First-principles data

Crystal  Symmetry  System  Functional  Remark  Result
aqueous conversion of [La(C2H5O7P2)(H2O)5] (distorted dodecahedral, singlet, ligand bound by 3 phosphoryl O, protonated at alcohol O and phosphoryl O) to [La(C2H5O7P2)(H2O)6] (dodecahedral, singlet, ligand bound by 2 phosphoryl O, protonated at alcohol O and phosphoryl O)  -  balanced by liquid water; ligand, in any protonation state: 1-hydroxyethane-1,1-diphosphonate  LC-ωPBE-D3(BJ)/SMD//B3LYP-D4 with no outer waters  not checked against measurements  ΔG°(25 °C) 14.5 kJ/mol
4H-silicon carbide  #186  Ge-for-Si substitution neighboring an As-for-Si substitution (Ge_Si–As_Si), 4H polytype, charge +1, on the Si site with 4 C at 1.88 to 1.89 Å and the Si site with 4 C at 1.89 to 1.90 Å, atom: C with 2 Si at 1.89 Å, 1 As at 1.91 Å and 1 Ge at 1.98 Å, 1.9 Å from the defect  DFT (r2SCAN)  -  net Bader charge on C in the ground state -2.00 e; defect-induced change in the Bader charge on carbon 0.77 e
Pt at the Σ5 (210)[001] symmetric tilt grain boundary in fcc Ir  -  most stable site, one solute atom per 0.83 nm²  DFT (r2SCAN)  -  shortest Pt–Ir interatomic distance involving the solute 2.83 angstrom; net atomic charge of the Pt solute (Bader) -0.18 e; Pt solute Voronoi volume 17.2 Å³
iridium cluster (n = 2) on a bare monoclinic-phase ZrO₂(-111) substrate  -  adsorption only, no surface reaction  HSE06+D3(BJ)//r2SCAN+rVV10  the same calculation in r2SCAN+rVV10 missed its lab check; rests on an intact structure that is metastable against reacting with the surface; the heaped form may be barely stable, or a saddle  relative energy of the upright or heaped isomer with respect to the flat-lying isomer 1.69 eV
reaction SiH₂I₂* → SiHI₂* + H* on Ni/Si-terminated NiSi(111) precovered with 1.9 (EtCp) per nm²  -  A = 1.54 nm²  rev-vdW-DF2  this method missed its lab check on clean surfaces' barriers; the saddle has no imaginary mode on a rigid slab  intrinsic activation energy of the surface step, from the adsorbed reactant 0.03 eV; reverse activation energy relative to the separately adsorbed products 1.13 eV; apparent activation energy relative to the gas-phase reactant -0.97 eV
a shorted capacitor of wurtzite AlN (0001) between Ru(0001) electrodes  -  8 cation planes thick, hcp Ru strained to fit the film, abrupt single-domain model, with 1/3 N removed for each outermost cation at its top interface, polarized away from the top interface, at the interface that the polarization points toward  r2SCAN+rVV10  not checked against measurements  2D density of Al(film)···Ru(electrode) close contacts 24.0 per nm²; min. contact length (film Al to electrode Ru) 2.60 angstrom; average Al(film)–Ru(electrode) contact distance 2.85 angstrom
amorphous Ga-Zn-O with Ga:Zn = 1:2  -  O atom (of a hydroxyl; neighbours Ga at 1.94 Å (which has 3 O), Zn at 2.10 Å (4 O), Zn at 2.12 Å (4 O); H at 0.981 Å; 0.98 Å from the defect) at interstitial H (charge -1; as a hydroxyl; nearest metals Zn at 2.4 Å, Zn at 2.5 Å, Ga at 2.6 Å, Zn at 2.7 Å and Ga at 3.2 Å)  DFT (r2SCAN)  such values missed their lab check; a learned potential made the glass; the structure isn't a minimum in HSE06; metals trap two of the electrons, and in HSE06 such forms are almost never as stable as charge +1; includes a lasting rearrangement of the glass  C_Q(¹⁷O) -5.72 MHz; electric field gradient asymmetry parameter 0.51
amorphous HfO2 between TaN(001) electrodes with 4.8 more O per nm²  -  H on O's site (1.9 Å into the amorphous HfO2 from the electrode's outer plane; nearest its centre are H at 0.0 Å, Ta at 1.9 Å and Hf at 2.0 Å) in a stack  PBEsol on r2SCAN geometries  atoms' shifts narrowly missed their lab check; one small model of the interface; the stack has a lower, rebuilt form; includes a wider rearrangement of the stack; atoms move off their sites  defect-induced O 1s core-level binding energy shift (initial-state approximation, single atom at 2.6 Å from the defect centre, lower-valued of 2 groups there) -0.14 eV; initial-state ΔBE(O 1s) due to the defect (single atom, higher ΔBE of 2 site types 2.6 Å from defect center) -0.01 eV; defect-induced Hf 4f BE shift in the initial-state approximation (one atom, 2.6 Å from the defect center) 0.21 eV; defect-induced Ta 4f BE shift in the initial-state approximation (one atom, 2.9 Å from the defect center) -0.27 eV; defect-induced N 1s BE shift in the initial-state approximation (one atom, 3.0 Å from the defect center) 0.57 eV; defect-induced O 1s BE shift in the initial-state approximation (one atom, 3.1 Å from the defect center) -0.07 eV
bare (10-10) surface of GaN  -  ordered monolayer of the amine C10H6F17N (R-NH2 → RNH2*, R = 1H,1H,2H,2H-perfluorodecyl)  rev-vdW-DF2  not checked against measurements; a small difference, which magnifies errors; at one density or more, protons moved, so the layer isn't quite the equation's product  differential reaction energy per molecule from 2.03 to 2.43 molecules/nm² (negative = favorable) -2.7 eV; differential reaction energy per molecule from 2.43 to 3.04 molecules/nm² (negative = favorable) -2.6 eV
orthorhombic zirconium disilicide  #63  diffusion of interstitial Be, unit cell chosen so that c < a < b  DFT (r2SCAN)  not checked against measurements  migration barrier within the (010) plane 2.24 eV; upper-bound activation energy for migration in three dimensions 3.59 eV; dissolution energy of Be at the rate-limiting saddle point (reference: bulk beryllium) 3.14 eV
single F-for-O substitution in an amorphous InGaZnO₄ model obtained by cooling at 270 K ps⁻¹  -  -  HSE06 (relaxed in HSE06)  a learned potential made the glass; not checked against measurements; the sites that gave a value needn't be typical  standard deviation over sites of the Fermi level, counted upwards from the conduction band minimum, at which the ion takes two electrons and parts into a neutral O vacancy and a distant ion (charge +1) 0.20 eV
low-cristobalite SiO₂(101) (single-silanol coverage: 4.9 nm⁻²)  -  band of the bend of OH bonded to Si (mixed with the Si-O stretch of OH bonded to Si; the higher in wavenumber of 2 such; one mode per cell) at the reacting site after the step Hf-O-H* + SiCl4 → Hf-O-SiCl3* + HCl (earlier: HfCl4 binds at O-H and loses Cl as HCl, then H2O replaces the grafted group's Cl with OH, releasing HCl (three times)), simulation cell of 1.6 nm²  DFT-PBEsol  not checked against measurements; another conformer than in r2SCAN+rVV10; a dipole slope is far from the other methods'; the product may have lower forms; rough, from few k-points  total in-plane IR intensity per cell (both components added) 68 km/mol
aqueous cleavage of the Si-N bond of Si(OSi(OH)3)(OH)2-NHSiH3 (a cluster model of nitride with silica on it) by OH⁻ with N(CH3)4⁺  -  with 3 extra water molecules treated explicitly, 1 mol L⁻¹ preassembled etchant, via an associative pathway  ωB97M-V/C-PCM//B3LYP-D4  this method missed its lab check; in ωB97M-V/SMD it lies below a neighboring minimum, so is no barrier from that side  free energy of the third transition state (Si-N bond breaking) with respect to the isolated reactants at 25 °C -11.9 kJ/mol
orthorhombic MgZnO₂ (magnesium zinc oxide)  #26  interstitial Ta (Taᵢ), ordered alloy  hybrid DFT (HSE06)  this charge state isn't settled  shortest Ta–O bond length, q = +5 1.98 angstrom; shortest Ta–O bond length, q = +3 1.84 angstrom; shortest Ta–O bond length, q = +1 1.93 angstrom
beta-Ga2O3  C2/m  N on O's site next to Sn on Ga's site, charge +1, spin 1/2, on the Ga site with 6 O at a mean 2.00 Å and the O site with 3 Ga at a mean 1.87 Å, about Cs symmetry, nucleus: O with 3 Ga at 1.84 to 1.97 Å, 2.91 Å from the atom with the most spin  hybrid DFT (HSE06)  -  ¹⁷O isotropic hyperfine coupling constant -6.55 MHz; A_dip(¹⁷O) (A∥ = A_iso + 2A_dip) -5.31 MHz; ¹⁷O quadrupolar coupling constant C_Q 5.97 MHz; asymmetry parameter η 0.03; spin-up minus spin-down electron count in the atom's Voronoi cell 0.029 electrons; s-projected spin magnetization within the atom's PAW sphere 0.001 electrons
16-formula-unit rock-salt MgO supercell with 2 Sc_Mg and 1 V_Mg  -  lowest arrangement found, stress-free, space group Fmm2, pseudocubic axes a ≤ b ≤ c  r2SCAN+rVV10  not checked against measurements  cell parameter a 4.216 angstrom; b-axis lattice constant 4.216 angstrom; c lattice parameter 4.246 angstrom; volume per formula unit 18.86 Å³; maximum lattice angle deviation from 90° 0.1 degrees
Tm-doped monoclinic ZrO₂ (P21/c) with Tm on 12.5% of cation sites and charge-compensating vacancies on 3.12% of O sites  -  fully relaxed, single Zr₂₈Tm₄O₆₂ SQS  HSE06 on r2SCAN+rVV10 geometries  not checked against measurements; 4f levels left out  calculated band-gap energy (counting any defect levels) 5.2 eV
reaction HI* → H* + I* on Rh(111) precovered with 1.9 (MeCp) per nm²  -  A = 1.57 nm²  harmonic transition-state theory on RPBE//rev-vdW-DF2  any barrier to entering the layer is left out; the saddle is mainly another motion than the bond's breaking  decadic logarithm of the reactive sticking coefficient at 300 °C in the absence of blocking by the layer -3.6
bare anatase TiO2(101)  -  ordered monolayer of the thiol C11H25NS (R-SH → RS* + H*, R = 11-aminoundecyl, H* on a surface anion), 5.17 molecules per nm², 2 per cell  rev-vdW-DF2  not checked against measurements; protons moved, so the layer isn't quite the equation's product  per-molecule reaction energy ΔE_r (from the uncoated surface and gaseous reactant, ΔE_r < 0 favorable) -1.72 eV; area-normalized reaction energy with respect to the uncoated substrate and the vapor (negative values favorable) -8.9 eV/nm²
the transition state of the gas-phase silylation MoF5 + SiHCl3 → Mo(SiCl3)F4 + HF  -  doublet path  ωB97X-V  -  length of the forming H–F bond 1.20 angstrom; forming-bond H-F Mayer BO 0.39
HfO₂:(Gd,F) in the polar Pca2₁ phase, 12.5% cation-site Gd and 6.25% anion-site F  -  stress-free, single Hf₂₈Gd₄O₆₀F₄ special quasirandom structure, collective polarization reversal through the nonpolar tetragonal intermediate  DFT (LDA)  not checked against measurements  polarization reversal barrier 75.4 meV per formula unit; energy of the switched state referenced to the as-built state, dopants staying on the same sites 32.3 meV per formula unit; ½ΔP on switching, c-axis component 49.9 μC/cm2
gaseous W(CO)2(PH3)  -  name: dicarbonyl(phosphine)tungsten  binary-encounter-Bethe (BEB) theory on G0W0 levels//ωB97X-D3(BJ)  not checked against measurements  peak electron-impact total ionization cross section (TICS) 19.6 Å²; electron energy at which the ionization cross section peaks 68 eV
amorphous In-Zn-O with In:Zn = 1:2  -  Zn atom (bonded to 4 O at 1.94 to 2.07 Å), undefected host, quenched structure no. 7  HSE06 on r2SCAN geometries  such values missed their lab check; a learned potential made the glass  ⁶⁷Zn quadrupole coupling constant (C_Q) 12.8 MHz
zinc-blende CdTe  F-43m  Os on Cd's site, net spin 2 μB at charge 0 and 3 μB at charge -1  r2SCAN + one-dimensional multiphonon theory with HSE06 coupling  the spin is unsure; such values missed their lab check badly, and real capture can be far faster  electron-capture cross section of the 0 charge state at 300 K, direct multiphonon process 7.2e-17 cm²